Si3GeN4SeO [P1] (P1 order with 38% unlike pairs) was studied in DFT-PBEsol, where its E − E(P1 order, 46% unlike pairs) equals 4.970 meV/atom.